Formula  Symmetry  Case  Functional  Remark  Result
LiFe$_{3}$C  Pm$\bar{3}$m  -  DFT-r2SCAN  doubtful  elastic constant C$_{11}$ 48.38 GPa; elastic constant C$_{12}$ 176.8 GPa; elastic constant C$_{44}$ -79.60 GPa
Mg$_{3}$Y$_{4}$Ag  P4/mmm  fixed Mg$_{3}$La$_{4}$Ag cell  DFT-HSE06  -  electronic density of states near the Fermi level (within about 0.2 eV) 0.738 states/eV per atom